We ran r²SCAN+rVV10 on amorphous HfO2, initial OH coverage 6.7 nm⁻², adsorbed HF amount 5.0 nm⁻² (1.20 nm² slab cell) (remark: a rebuilt layer, which a real surface needn't reach; from a provisional projection; one patch of a glass that a learned potential made) and found that its mean ICOHP of the intact back bonds to Hf before the modification (surface O bonded to 1 H of the added atoms) is -4.75 eV and its mean ICOHP of the intact back bonds to Hf after the modification (surface O bonded to 1 H of the added atoms) is -3.65 eV.
We ran r²SCAN+rVV10 on r²SCAN geometries on one impact of a neutral 15 eV He atom on clean W(100) (incident along the normal, on a line that passes 0.77 Å from W at the top and 1.23 Å from W 1.5 Å below the top, slab at 0 K, at the moment of the greatest force on the projectile) (remark: not checked against measurements; one trajectory, not a mean) and found that its potential energy (relative to the slab at rest and the projectile far away) is 9.71 eV.
When randomly distributed Al vacancies in AlRu (Pm-3m) (Al-site fraction 24%, overall site fraction 11.8/100) is calculated with r²SCAN on PBEsol geometries (remark: run without spin, though such a defect may be magnetic), the density of states at the Fermi level is 0.81 states/(eV atom).
When the reaction MeCpH* → (MeCp)* + H* on Pt(111) (MeCpH: 1-methylcyclopentadiene) is calculated with harmonic transition-state theory on optB88-vdW//rev-vdW-DF2 (remark: the same calculation in rev-vdW-DF2 missed its lab check on barriers), the log10 of the forward rate constant in s⁻¹ (200 °C) is 7.9, the log10 of the forward rate constant in s⁻¹ (300 °C) is 9.0, the log10 of the forward rate constant in s⁻¹ (400 °C) is 9.7, the log10 of the backward rate constant in s⁻¹ (300 °C, per site at unit coverages) is 7.1 and the log10 of the reaction probability per collision from the gas (300 °C) is 0.0.
We ran LC-ωPBE-D3(BJ)/SMD//B3LYP-D4 on the aqueous cleavage of the Si-N bond of Si(OH)2-NH in the ring Si(OH)2NH(SiH2NH)3 (a cluster model of silicon nitride) by HF (3 further explicit waters, etchant at 1 mol/L, associative path) (remark: this method missed its lab check; ωB97M-V's Si-N barriers are far below those from measured etch rates) and found that its Gibbs energy barrier at 25 °C (largest rise from the reactants or any minimum reached first) is 46.1 kJ/mol and its log10 of the Eyring rate per bond in s⁻¹ (25 °C, 1 mol/L of etchant) is 4.7.
We ran ωB97M-V//ωB97X-D3(BJ) on the gas-phase dissociative ionization e⁻ + SnCl4(NCMe) → SnCl4⁺ + MeCN + 2 e⁻ (NCMe: acetonitrile) (remark: not checked against measurements) and found that its thermochemical threshold energy at 0 K is 11.56 eV.
We ran rev-vdW-DF2 on SiI3* on Ni/Si-terminated NiSi(111) and found that its shortest bond from adsorbate Si to surface Ni is 2.20 Å, its shortest bond from adsorbate I to surface Si is 2.68 Å and its longest I-Si bond length within the adsorbate is 2.79 Å.
When the complex formed by interstitial H and a vacant N site in GaN (charge +1, spin 1/2, about Cs symmetry, nucleus: Ga with 4 N at 1.94 to 1.95 Å, 3.12 Å from the atom with the most spin, mean of 2 alike) is calculated with PBEsol on HSE06 geometries (remark: this charge is never the stable one; the isotropic part lacks core polarization), the isotropic ⁶⁹Ga hyperfine coupling a is 61.6 MHz and the axial ⁶⁹Ga hyperfine coupling b (A∥ = a + 2b) is 2.84 MHz.